* LuFe2Si2 (space group I4/mmm): HSE12s density of states within about 0.2 eV of the Fermi level 0.481 states/eV per atom
* MgScZr2 (space group P4mm), (110) surface, 8.9 Å film: r2SCAN density of states within about 0.2 eV of the Fermi level 1.397 states/eV per atom
* PtTe2 (space group P63mc), sheet, 3 layers: HISS+SOC density of states within about 0.2 eV of the Fermi level 0.195 states/eV per atom
* Zr₃SiO(100) slab (space group Cmcm), 7.0 Å thick film: r2SCAN density of states within about 0.2 eV of the Fermi level 0.657 states/eV per atom
* intermetallic Cr₂Rh₃Zn(110) slab (space group P4/mmm), 6.3 Å thick film: r2SCAN density of states within about 0.2 eV of the Fermi level 0.757 states/eV per atom, spin polarisation near the Fermi level 46.26 %, largest spin moment on one atom 3.425 μB
* intermetallic Zr₃Pd₅ (space group P4/mmm): BEEF-vdW density of states within about 0.2 eV of the Fermi level 0.596 states/eV per atom
* intermetallic V₂MoAu(001) slab (space group P4/nmm), 12.3 Å thick film: r²SCAN+SOC density of states within about 0.2 eV of the Fermi level 0.808 states/eV per atom
* lanthanum yttrium nickel germanide (LaYNi₂Ge₄) (space group Amm2): r2SCAN density of states within about 0.2 eV of the Fermi level 0.413 states/eV per atom
* TiTa6Nb2 (space group P-3m1), (10-10) surface, 8.0 Å film: HSEsol density of states within about 0.2 eV of the Fermi level 1.052 states/eV per atom
* TaW2Mo8 (space group C2/m), (001) surface, 5.9 Å film: optPBE-vdW density of states within about 0.2 eV of the Fermi level 1.068 states/eV per atom
* VAu3 (space group P4/nmm), (100) surface, 4.7 Å film: LDA density of states within about 0.2 eV of the Fermi level 0.262 states/eV per atom
* CaIrGaAl (space group C2/m), (001) surface, 7.1 Å film: vdW-DF-cx density of states within about 0.2 eV of the Fermi level 0.541 states/eV per atom
* TiCuGeSi (space group P4/nmm): BEEF-vdW density of states within about 0.2 eV of the Fermi level 0.515 states/eV per atom
* IrPdSi2 (space group Pmc21), (010) surface, 6.1 Å film: HSE06 density of states within about 0.2 eV of the Fermi level 0.174 states/eV per atom
* Mg2RhAu (space group P4/mmm), (110) surface, 13.7 Å film: PBEsol density of states within about 0.2 eV of the Fermi level 0.342 states/eV per atom
* ordered LaIn₀.₅Ga₀.₅(110) slab (space group Fm-3m), 10.8 Å thick film: r2SCAN density of states within about 0.2 eV of the Fermi level 0.747 states/eV per atom
* intermetallic MoRu₆(001) slab (space group C2/m), 11.9 Å thick film: r2SCAN density of states within about 0.2 eV of the Fermi level 1.115 states/eV per atom
* CrPd3Cu3 (space group P63/m), (0001) surface, 6.6 Å film: r2SCAN (remark: not the ground state) density of states within about 0.2 eV of the Fermi level 0.660 states/eV per atom, spin polarisation near the Fermi level 57.82 %, largest spin moment on one atom 3.683 μB
* BaO4 (space group C2/c), (100) surface, 4.9 Å film: PBEsol density of states within about 0.2 eV of the Fermi level 1.108 states/eV per atom
* intermetallic Pt₂NiCu₃(001) slab (space group I4₁/amd), 5.5 Å thick film: r2SCAN (remark: doubtful: the cells may be in different spin or electronic states, so their differences needn't come from the stated change) density of states within about 0.2 eV of the Fermi level 0.713 states/eV per atom
* intermetallic Ta₃W₂Mo₂(010) slab (space group P-1), 11.9 Å thick film: TM density of states within about 0.2 eV of the Fermi level 0.810 states/eV per atom
* intermetallic LaHf₂Ir₂(100) slab (space group I4/mmm), 6.7 Å thick film: LDA density of states within about 0.2 eV of the Fermi level 1.081 states/eV per atom
* Zr2SbP (space group P63/mmc): vdW-DF-cx density of states within about 0.2 eV of the Fermi level 0.258 states/eV per atom
* NbV4W5 (space group P4/mmm), (110) surface, 6.5 Å film: r2SCAN (remark: doubtful) density of states within about 0.2 eV of the Fermi level 0.993 states/eV per atom
* intermetallic Sc₅RuPd₄(110) slab (space group P4/mmm), 6.9 Å thick film: r2SCAN (remark: doubtful) density of states within about 0.2 eV of the Fermi level 0.720 states/eV per atom
* barium platinum phosphide (Ba₄PtP) (space group C2/c), (001) surface, 12.7 Å thick film: r2SCAN density of states within about 0.2 eV of the Fermi level 0.848 states/eV per atom
* 9R Li (space group R-3m), (0001) surface, 7.4 Å film: TASK density of states within about 0.2 eV of the Fermi level 0.443 states/eV per atom
* intermetallic Nb₃W₄Mo(110) slab (space group P4mm), 6.7 Å thick film: r²SCAN+D3(BJ)-ATM+SOC density of states within about 0.2 eV of the Fermi level 0.996 states/eV per atom
* intermetallic CaAu₂Al(100) slab (space group Pnma), 3.7 Å thick film: HSE06 (remark: doubtful) density of states within about 0.2 eV of the Fermi level 0.479 states/eV per atom
* zirconium rhodium copper silicide (ZrRhCuSi₂) (space group I-4m2): SG4 density of states within about 0.2 eV of the Fermi level 0.501 states/eV per atom
* MnAl (space group P4/mmm): HISS density of states within about 0.2 eV of the Fermi level 0.369 states/eV per atom, spin polarisation near the Fermi level -52.27 %, largest spin moment on one atom 3.681 μB [observed: MnAl (τ, P4/mmm): ordered moment 1.94 μB (for Mn)]
* calcium lanthanum nitride (Ca₅LaN₄) (space group C2/m), (100) surface, 7.6 Å thick film: v2-sregTM density of states within about 0.2 eV of the Fermi level 0.522 states/eV per atom